## free-standing (011) slab of monoclinic (P21/c) ZrO2 with 8 cation layers, clean slab
r²SCAN+rVV10 results
remark: not checked against measurements; the k-mesh can miss a band edge
electron affinity (EA) based on the bulk conduction band edge, averaged over the top and bottom surfaces: 2.14 eV

## free-standing (110) slab of tetragonal (P42/nmc) HfO2 with 8 cation layers, 2 O removed from each face of the 26 Å² slab cell with 2 F added for each one, indexed using cell edges of 3.6, 3.6 and 5.2 Å
one-shot HSE06 on r²SCAN+rVV10 orbitals and geometries results
remark: not checked against measurements; it may have no barrier to the lower form; only metastable; the k-mesh can miss a band edge
electron affinity from the bulk band edge for the surface with the higher vacuum level: 2.55 eV
depth of the bulk conduction band minimum below vacuum on the lower-vacuum-level side: 2.52 eV

## free-standing (011) slab of monoclinic (P21/c) Hf0.5Zr0.5O2 with 12 cation layers, alternating Hf and Zr planes, bare surfaces
r²SCAN+rVV10 results
remark: not checked against measurements; the k-mesh can miss a band edge
electron affinity (EA) based on the bulk conduction band edge, averaged over the top and bottom surfaces: 2.05 eV